Calculated properties

Crystal; Space group; Case; Functional; Remark; Result
Ir3Rh5; Pmm2; -; HSEsol; -; near-Fermi-level density of states (DOS, window half-width ≈ 0.4 eV) 0.861 states/eV per atom
ordered Hf0.5Zr0.5B2; P6/mmm, hexagonal; -; HSE06; -; near-Fermi-level density of states (DOS, window half-width ≈ 0.2 eV) 0.095 states/eV per atom
ZrSnS2Se2; C2/m; Pt substituting for Sn, 1 in 6; r²SCAN+D3(BJ); -; "calculated largest E_g near the Fermi energy 0.343 eV; calculated gap between the highest occupied and lowest unoccupied levels 0.343 eV"
TiMoS2Se2; Pm, monoclinic; sulfur-site iodine (IS) (site 3 of 4), 25% I; r²SCAN+rVV10; -; "cell parameter a 5.847 Å; cell length b 3.379 Å; c-axis lattice parameter 12.74 Å; average of the 3 shortest interatomic distances from the doping site 2.789 Å; volume change per atom 4.623 %"
CaAl2Te4; I422, tetragonal; (100) facet, 16.0 Å film; mTASK; -; calculated bandgap 3.24 eV
Nb2RuB2; P4/mnc, tetragonal; boron-site gallium (GaB), 1 in 16; r²SCAN+SOC; -; near-Fermi-level density of states (DOS, window half-width ≈ 0.4 eV) 0.525 states/eV per atom
Co3Si7; Im-3m, cubic; -; r²SCAN0; -; "calculated largest E_g near the Fermi energy 1.255 eV; calculated gap between the highest occupied and lowest unoccupied levels 1.255 eV"
SrSb2; P2_1/m, monoclinic; (110) facet, 6.4 Å film; r²SCAN; -; surface energy σ 0.48 J/m^2
magnesium sesquicarbide (Mg2C3); Pnnm, orthorhombic; (001) facet, 3.7 Å film; LDA; -; ionisation energy 4.14 eV
Ti4AuC2As; P-6m2; -; r²SCAN+SOC; -; near-Fermi-level density of states (DOS, window half-width ≈ 0.4 eV) 0.602 states/eV per atom
ordered Zn0.25Cd0.75Se; P-43m, cubic; zinc-site mercury (HgZn), 1 in 4; SevenNet-0+D3(BJ) (machine-learned potential); -; ΔE_sub 0.98 eV
HfTi4C5; I4/m; (001) surface, 8.7 Å film; r²SCAN; -; "average distance from each atom to its closest neighbor 2.132 Å; height difference between the highest and lowest nuclei in the film 6.660 Å; shortest nearest-neighbor distance 2.092 Å"
Nb4AlGeC2; P-6m2, hexagonal; (11-20) facet, 4.7 Å film; GGA-PBEsol; -; work function Φ 3.91 eV
Ba2SiSe3S2; Cm, monoclinic; -; HSE06; doubtful: it includes the strain energy of another functional's geometry; ΔH_mix relative to Ba2SiSe5 (Cm) and Ba2SiS5 (Cm) 16.73 meV per atom
BaSrIr2O6; P3m1, trigonal; -; GGA-PBEsol; -; "reflectivity at 589 nm 14.14 %; real refractive index (589 nm) 2.204; Im(ñ) at 589 nm 0.036; real refractive index (193 nm) 1.876"
SrRuRhP2; I-4m2, tetragonal; (100) facet, 7.9 Å film; r²SCAN; -; work function Φ 4.22 eV